Simulation summary

Ru(0001) surface with a 1/4 ML p(2×2) oxygen adlayer in hcp hollow sites, surface Ru atom (bonded to 9 Ru, and to F of the adsorbate; 1.2 Å below the adsorbate-free surface's top heavy atom; one of 4 alike) beside the adsorbed product of the step WF6 → WF5* + F*, adsorbed at an areal density of 0.99/nm² by r2SCAN on r2SCAN+rVV10 geometries (remark: the product may have lower forms) -> Bader charge of Ru (ground state) 0.20 e, Bader charge of Ru (with the core hole, counting its charge) -0.10 e, range of the initial-state Ru 3d5/2 shifts over the like atoms (highest less lowest) 0.17 eV